Simulation summary

FeNi5 (space group Cmmm) was studied in PET-OMat-S (machine-learned potential), where its volume per atom equals 11 A^3/atom. Within PET-MAD-S 1.6 (machine-learned potential), Zn4Te2SSe (space group Cm) is found to have a modulus of rigidity (Hill average) of 27.06 GPa, a Young's modulus E in the Hill approximation of 69.77 GPa, a ν (Hill average) of 0.289, a longitudinal wave velocity of the polycrystalline aggregate of 4.163 km s⁻¹, an isotropic aggregate VS of 2.266 km s⁻¹ and an elastic-constant Debye temperature TD of 258.3 K. Pb₂Sn₂S₃Te (space group Cm, #8) was studied in hybrid DFT (HSE06), where its calculated lowest direct bandgap equals 0.353 eV. Within DFT (PBEsol), Fe3Mn2PdNi6 (space group Pmm2) (remark: doubtful) is found to have a calculated density of 9.164 g/cm³, a mean NN distance of 2.466 Å, an a of 3.514 Å, a unit cell dimension b of 3.554 Å, a c-axis lattice parameter of 10.68 Å and an average distance from the Mn site to its 12 nearest neighbors of 2.487 Å. Si₇C (space group Pm, #6) (under 7.5 GPa pressure) was studied in PET-OMat-S (machine-learned potential), where its volume per atom equals 16 A^3/atom. Hf₄AuCu₂Ga (space group R3̄m, #166) was studied in DFT (PBEsol), where its lowest optical phonon frequency at Γ (imaginary shown as negative) equals 57.80 cm⁻¹. Within hybrid DFT (HSE06), Al₅Ga₃N₈ (space group C222, #21) is found to have a calculated energy gap of 3.7 eV. SnSi₅Ge₆ (space group P3m1, #156) was studied in DFT (r2SCAN), where its a equals 3.971 Å, its c-axis lattice parameter equals 19.76 Å, its calculated density equals 4.277 g/cm³ and its mean NN distance equals 2.424 Å. AlTaNi₂ (space group P4/mmm, #123) was studied in DFT (PBEsol), where its density of states within about 0.2 eV of the Fermi energy equals 0.651 states/eV per atom, its mean Fermi speed equals 4.996 10⁵ m/s, its modulus of rigidity (Hill average) equals 85.03 GPa, its Young's modulus E in the Hill approximation equals 223.6 GPa, its elastic modulus C11 equals 269.2 GPa and its elastic modulus C12 equals 168.6 GPa. Within DFT (PBEsol), Zr2Co2Cu (space group C2/c) is found to have a ΔEf of -0.3 eV atom⁻¹. CaOF (space group C2/m, #12) (ε_biax = +2.4% in the (001) plane) was studied in SevenNet-0 (machine-learned potential), where its strain energy Es equals 5.407 meV/atom and its avg. in-plane stress (+ = tension) equals 2.604 GPa. Within DFT (PBEsol), Fr₂NaLiSe₂ (space group P4̄m2, #115) (uniaxially strained by +3% along [100]) is found to have a volume per atom of 32 A^3/atom.